Computed values

Pt3Si2(130) surface (Cmcm); the study of adsorption in HSE06+D4 (starting from r²SCAN's structures); ΔE_ads of H (HSE06-D4) -0.50 eV; HSE06-D4 adsorption energy of CO -1.10 eV; E_ads(H) − E_ads(CO) (HSE06+D4) 0.60 eV
Cu2OsHf3(001) surface (P4/mmm); r²SCAN; γ_surf 2.02 J m⁻²
IrLa4(001) surface (Pbcm); PBEsol; electron work function 2.77 eV
hexagonal Gd2O3 (P-3m1), (01-11) surface; r²SCAN; adsorption energy of intact H2 (r²SCAN) -0.09 eV
SnSc3C (Pm-3m); r²SCAN+rVV10; ρ_calc 4.80 g cm⁻³; energy above the convex hull of competing phases -126 meV/atom; cohesion energy 5.69 eV/atom; DOS at EF 0.50 per eV per atom
NaAgTe (Cmcm), no spin; r²SCAN+rVV10; volume 26.6 Å³/atom
NbSr2O4(111) surface (Cmce); r²SCAN; electron work function 1.87 eV
BaGe3 (P63/mmc); r²SCAN+rVV10; net magnetic moment μ 0.00 μ_B/atom
Cs2MnF4 (I4/mmm); r²SCAN+U; ρ_calc 4.76 g cm⁻³; energy above the convex hull of competing phases -14 meV/atom
CuErSb2 (P4/nmm); r²SCAN+rVV10; formation energy -0.68 eV/atom
Pt2Tb3Si3(010) surface (Cmcm); r²SCAN; γ_surf 1.08 J m⁻²
Zn5V4 (I4/mmm); r²SCAN; shear modulus 59 GPa; E 150 GPa
Ca2GaGeN (P21/m); r²SCAN; shear modulus 28 GPa; E 67 GPa
In2Zr6N(311) surface (Fm-3m); r²SCAN; electron work function 3.65 eV
Rb2Sn2NH3 (P21/c); r²SCAN+rVV10; shear modulus 7 GPa; E 18 GPa
Al3Cu7La2(001) surface (P2/m); r²SCAN; γ_surf 1.27 J m⁻²